Calculated properties

- GaAl3P4 in P-43m, #215: DFT (r2SCAN) (remark: signs depend on the cell's orientation) electrons' part of the Pockels coefficient (r41) -1.45 pm/V